DFT results

When WSiC<sub>2</sub> (P3m1, No. 156) is calculated with PET-OMat-S (machine-learned potential), the lowest optical phonon at the zone centre (negative if imaginary) is 147.9 cm⁻¹.
We ran PET-MAD-S 1.6 (machine-learned potential) on LiSc<sub>2</sub>Ga<sub>2</sub> (P4/mbm, No. 127) and found that its lowest optical phonon at the zone centre (negative if imaginary) is 77.80 cm⁻¹.
When Sc2InAl2N5 (C2/m) is calculated with PBEsol, the lowest optical phonon at the zone centre (negative if imaginary) is 161.4 cm⁻¹, the mean electronic relative permittivity is 7.884 and the long-wavelength refractive index (mean over directions) is 2.808.
We ran PBEsol on RuCuAl<sub>4</sub> (P4/mmm, No. 123) and found that its lowest optical phonon at the zone centre (negative if imaginary) is 127.0 cm⁻¹.
We ran PET-OMAD-S+D3(BJ) (machine-learned potential) on ordered Sc<sub>0.5</sub>In<sub>0.25</sub>Al<sub>0.25</sub>N (P3m1, No. 156) and found that its lowest optical phonon at the zone centre (negative if imaginary) is 75.95 cm⁻¹.
When ordered Zr<sub>0.2</sub>Ti<sub>0.8</sub>N (I4/m, No. 87) is calculated with PBEsol, the lowest optical phonon at the zone centre (negative if imaginary) is 185.9 cm⁻¹.
When ordered Zr<sub>0.5</sub>Ti<sub>0.5</sub>GeSi (F222, No. 22) is calculated with PET-OMat-S (machine-learned potential), the lowest optical phonon at the zone centre (negative if imaginary) is 109.7 cm⁻¹.
When ordered In<sub>0.5</sub>Ga<sub>0.5</sub>S (R3m, No. 160) is calculated with LDA, the lowest optical phonon at the zone centre (negative if imaginary) is 59.13 cm⁻¹.
We ran SevenNet-l3i5+D3(BJ) (machine-learned potential) on ordered W<sub>0.5</sub>Mo<sub>0.5</sub>SSe (Pm, No. 6) and found that its lowest optical phonon at the zone centre (negative if imaginary) is 17.18 cm⁻¹.
When Zr<sub>4</sub>CAs<sub>4</sub> (I4/mmm, No. 139) is calculated with PBEsol, the lowest optical phonon at the zone centre (negative if imaginary) is -57.96 cm⁻¹.
When AgCuNiSn (Pmn2<sub>1</sub>, No. 31) is calculated with SevenNet-l3i5 (machine-learned potential), the lowest optical phonon at the zone centre (negative if imaginary) is 58.18 cm⁻¹.
We ran PBEsol on VTaC<sub>2</sub> (P4/mmm, No. 123) and found that its lowest optical phonon at the zone centre (negative if imaginary) is 203.8 cm⁻¹.